{"formula": "phosphorus sesquisulfide", "sg": "Pnma, #62", "xc": "r²SCAN+rVV10", "modulus of elasticity in shear [GPa]": 6, "E-modulus [GPa]": 15}
{"formula": "Ti6Pd2Cu2La2Sr13O35", "sg": "Cm, #8", "xc": "r2SCAN", "volumetric mass density [g cm⁻³]": 5.60, "E_compound − E_competing phases [meV per atom]": 12, "cohesive energy per atom [eV atom⁻¹]": 5.80}
{"formula": "BaZnPO4F", "sg": "P21/c, #14", "xc": "PBEsol", "K0 [GPa]": 57}
{"formula": "CrGaO3", "sg": "R-3, #148", "xc": "HSE06", "volume per atom [Å^3/atom]": 9.6}
{"formula": "Zr3HfN", "sg": "Pmn21, #31", "case": "(010) surface plane", "xc": "r2SCAN", "surface energy σ [J/m^2]": 1.78}
{"formula": "Sr2K2Te3", "sg": "R-3m, #166", "xc": "vdW-DF-cx", "volume per atom [Å^3/atom]": 37.0}
{"formula": "NiMg3O4", "sg": "P4/m, #83", "xc": "r²SCAN+U", "volumetric mass density [g cm⁻³]": 2.92, "E_compound − E_competing phases [meV per atom]": 263}
{"formula": "HgMg3Te4", "sg": "I-42m, #121", "xc": "r²SCAN+rVV10", "E_form [eV atom⁻¹]": -0.80}
{"formula": "CoScSi", "sg": "P4/nmm, #129", "case": "(001) surface plane", "xc": "RPBE", "RPBE adsorption energy of N [eV]": -0.87}
{"formula": "In2LiAsTe2", "sg": "P-4m2, #115", "xc": "r²SCAN+rVV10", "E_form [eV atom⁻¹]": -0.61}
{"formula": "Ga2Ni3Si4", "sg": "Immm, #71", "case": "(132) surface plane, treated as non-magnetic", "xc": "r2SCAN", "work function [eV]": 4.93}
{"formula": "RhAg47S24", "sg": "Amm2, #38", "xc": "r²SCANh", "volumetric mass density [g cm⁻³]": 6.66}
{"formula": "manganese monoxide", "sg": "I-4m2, #119", "case": "(112) surface plane", "xc": "r2SCAN", "surface energy σ [J/m^2]": 1.09}
{"formula": "LuZnBePO4F4", "sg": "I-4m2, #119", "xc": "r²SCAN+U, scaled to measurement", "photoluminescence (PL) emission energy of divalent manganese from r2SCAN with a Hubbard U correction [eV]": 2.62}
{"formula": "Os2IrP6", "sg": "Pnnm", "xc": "r2SCAN", "modulus of elasticity in shear [GPa]": 145, "E-modulus [GPa]": 354}
{"formula": "SnAl2Si2O8", "sg": "P-3, #147", "xc": "HSE06", "calculated Eg^dir [eV]": 5.01}